C1 Hf2 Mo1 N2 [No. 156], -1.5% biaxial strain in (0001), no Poisson relaxation by DFT-PBEsol => average distance from each atom to its closest neighbor 2.167 angstrom, shortest N nearest-neighbour distance 2.143 angstrom, maximum distance from N to its first-shell neighbors 2.272 angstrom
Cu1 La1 O1 S1 [No. 129], +2% biaxial strain in (001), no Poisson relaxation by DFT-PBEsol => average distance from each atom to its closest neighbor 2.382 angstrom, shortest S nearest-neighbour distance 2.403 angstrom, maximum distance from S to its first-shell neighbors 2.403 angstrom
Br2 Mo1 O2 [No. 9], +1.5% shear deformation between [001] and [010] by rev-vdW-DF2 => average distance from each atom to its closest neighbor 2.039 angstrom, shortest Mo nearest-neighbour distance 1.742 angstrom, maximum distance from Mo to its first-shell neighbors 1.765 angstrom
SrLa2Cu2O6 [I4/mmm], -3% uniaxial strain along [100], other dimensions held by DFT-PBEsol => average distance from each atom to its closest neighbor 2.094 angstrom, shortest O nearest-neighbour distance 1.856 angstrom, maximum distance from O to its first-shell neighbors 2.321 angstrom
In1 Se1 [No. 140], -3% [001] uniaxial strain, lateral dimensions fixed by DFT (r2SCAN) => average distance from each atom to its closest neighbor 2.784 angstrom, shortest In nearest-neighbour distance 2.609 angstrom, maximum distance from In to its first-shell neighbors 3.433 angstrom
2H-AlP, same cell size and shape as GaP by DFT-PBE => average distance from each atom to its closest neighbor 2.380 angstrom, average nearest-neighbor distance at the 4-coordinate Al site 2.383 angstrom
In1 Sb3 Te6, 2D slab by DFT-PBE => average distance from each atom to its closest neighbor 3.011 angstrom, thickness between the outermost atoms 7.351 angstrom, lattice parameter a 4.319 angstrom, length of lattice vector b 7.440 angstrom, average nearest-neighbor distance at the 6-coordinate In site 3.053 angstrom
Mn2 Ni1 Zn1 [No. 123], +2% [100] uniaxial strain, lateral dimensions fixed by DFT-PBE => average distance from each atom to its closest neighbor 2.569 angstrom, shortest Zn nearest-neighbour distance 2.647 angstrom, maximum distance from Zn to its first-shell neighbors 3.068 angstrom
double perovskite Rb2AgSbCl6, same cell size and shape as Cs2AgSbCl6 by DFT-PBEsol => average distance from each atom to its closest neighbor 2.859 angstrom, average nearest-neighbor distance at the 12-coordinate Rb site 3.736 angstrom
B5 N6 Sc1 [No. 156], same cell size and shape as AlB5N6 by r2SCAN+D3(BJ) => average distance from each atom to its closest neighbor 1.543 angstrom, average nearest-neighbor distance at the 3-coordinate Sc site 1.883 angstrom
PtAg3 [Cmmm] by DFT (LDA) => average distance from each atom to its closest neighbor 2.792 angstrom, lattice parameter a 5.636 angstrom, length of lattice vector b 7.805 angstrom, c-axis lattice parameter 2.830 angstrom, average nearest-neighbor distance at the 12-coordinate Pt site 2.803 angstrom
ordered GaP0.5As0.5 [No. 115], +1.5% shear deformation between [110] and [001] by DFT-PBE => average distance from each atom to its closest neighbor 2.422 angstrom, shortest As nearest-neighbour distance 2.460 angstrom, maximum distance from As to its first-shell neighbors 2.474 angstrom
Zr3V2CN4 [R-3m], on the lattice of Ti3V2CN4 by DFT (LDA) => average distance from each atom to its closest neighbor 2.053 angstrom, average nearest-neighbor distance at the 6-coordinate Zr site 2.127 angstrom
C2 Mo1 Si1 [No. 186], +2% biaxial strain in (10-10), no Poisson relaxation by DFT-PBEsol => average distance from each atom to its closest neighbor 1.949 angstrom, shortest Si nearest-neighbour distance 1.887 angstrom, maximum distance from Si to its first-shell neighbors 1.991 angstrom
Nb3AsP2 [Cm], +2% biaxial strain in the (010) plane, other dimensions held by DFT (r2SCAN) => average distance from each atom to its closest neighbor 2.582 angstrom, shortest P nearest-neighbour distance 2.554 angstrom, maximum distance from P to its first-shell neighbors 2.604 angstrom
ZnSnPSb [I212121], on the lattice of ZnSnPAs by DFT-PBEsol => average distance from each atom to its closest neighbor 2.395 angstrom, average nearest-neighbor distance at the 4-coordinate Sb site 2.606 angstrom
MgCd2ZnO4 [P3m1], -4.5% biaxial strain in the (0001) plane, other dimensions held by DFT-PBEsol => average distance from each atom to its closest neighbor 1.987 angstrom, shortest O nearest-neighbour distance 1.892 angstrom, maximum distance from O to its first-shell neighbors 2.135 angstrom
PbS [Fm-3m], on the lattice of BaS by DFT (r2SCAN) => average distance from each atom to its closest neighbor 3.211 angstrom, average nearest-neighbor distance at the 6-coordinate Pb site 3.211 angstrom
Ge2 Sc2 Te5 [No. 164], +3% biaxial strain in (0001), no Poisson relaxation by rev-vdW-DF2 => average distance from each atom to its closest neighbor 2.954 angstrom, shortest Te nearest-neighbour distance 2.871 angstrom, maximum distance from Te to its first-shell neighbors 3.112 angstrom
Ge7 S1 Se7 Sn1 [No. 6], +1.5% [001] uniaxial strain, lateral dimensions fixed by rVV10 => average distance from each atom to its closest neighbor 2.611 angstrom, shortest Se nearest-neighbour distance 2.608 angstrom, maximum distance from Se to its first-shell neighbors 2.842 angstrom
Se1 Te1 V1 [No. 187], same cell size and shape as MoSeTe by PBE+D3(BJ) => average distance from each atom to its closest neighbor 2.590 angstrom, average nearest-neighbor distance at the 6-coordinate V site 2.590 angstrom
Sn4S3Se5 [Cm], +2% biaxial strain in the (100) plane, other dimensions held by PBE+D3(BJ) => average distance from each atom to its closest neighbor 2.669 angstrom, shortest Sn nearest-neighbour distance 2.611 angstrom, maximum distance from Sn to its first-shell neighbors 2.750 angstrom
Bi, sheet by DFT (r2SCAN) => average distance from each atom to its closest neighbor 3.018 angstrom, thickness between the outermost atoms 1.713 angstrom, lattice parameter a 4.304 angstrom, average nearest-neighbor distance at the 3-coordinate Bi site 3.018 angstrom
stannite Cu2HgGeS4 [I-42m], +2% biaxial strain in the (001) plane, other dimensions held by DFT (r2SCAN) => average distance from each atom to its closest neighbor 2.331 angstrom, shortest Ge nearest-neighbour distance 2.274 angstrom, maximum distance from Ge to its first-shell neighbors 2.274 angstrom
ScB5P6 [Amm2], on the lattice of AlB5P6 by PBE+D3(BJ) => average distance from each atom to its closest neighbor 1.873 angstrom, average nearest-neighbor distance at the 3-coordinate Sc site 2.255 angstrom
Ge2 Ir1 Pt3 Si2 [No. 6], +3% biaxial strain in (001), no Poisson relaxation by DFT-PBE => average distance from each atom to its closest neighbor 2.467 angstrom, shortest Pt nearest-neighbour distance 2.403 angstrom, maximum distance from Pt to its first-shell neighbors 3.259 angstrom
GaAs [P63mc], on the lattice of GaP by DFT-PBEsol => average distance from each atom to its closest neighbor 2.354 angstrom, average nearest-neighbor distance at the 4-coordinate As site 2.355 angstrom
Ba2 Fe1 O6 Ta1 [No. 123], -4.5% [110] uniaxial strain, lateral dimensions fixed by DFT (r2SCAN) (remark: not the ground state) => average distance from each atom to its closest neighbor 2.120 angstrom, shortest Ta nearest-neighbour distance 1.967 angstrom, maximum distance from Ta to its first-shell neighbors 1.968 angstrom
Cl1 I1 Mn1, 2D slab by DFT-PBEsol (remark: not the ground state) => average distance from each atom to its closest neighbor 2.649 angstrom, thickness between the outermost atoms 2.993 angstrom, lattice parameter a 3.867 angstrom, average nearest-neighbor distance at the 6-coordinate Mn site 2.696 angstrom
Ag1 Cu1 Hg1 I4 [No. 16], +2.4% biaxial strain in (100), no Poisson relaxation by DFT-PBE => average distance from each atom to its closest neighbor 2.721 angstrom, shortest Cu nearest-neighbour distance 2.650 angstrom, maximum distance from Cu to its first-shell neighbors 2.650 angstrom
Hf2 N5 Nb2 Zr1 [No. 44], same cell size and shape as ZrRu2Nb2N5 by DFT-PBE => average distance from each atom to its closest neighbor 2.184 angstrom, average nearest-neighbor distance at the 6-coordinate Hf site 2.199 angstrom
Al1 Si1 Y1 [No. 63], same cell size and shape as YAlGe by DFT-PBEsol => average distance from each atom to its closest neighbor 2.760 angstrom, average nearest-neighbor distance at the 9-coordinate Si site 2.850 angstrom